Calculated properties

trigonal CZr2 (P-3m1, no. 164) by r2SCAN -> EFG asymmetry parameter η at the Zr site 0.00, EFG asymmetry parameter η at the C site 0.00
LaMg3Ir (P21/m) by r2SCAN -> EFG asymmetry parameter η at the La site 0.48, Ir-site Vzz 32.6 ×10²¹ V/m², EFG asymmetry parameter η at the Ir site 0.69